Calculations on Mo2CuC (space group P63/mmc) with HSE06 hybrid DFT yield a density of states within about 0.2 eV of the Fermi level of 0.395 states/eV per atom.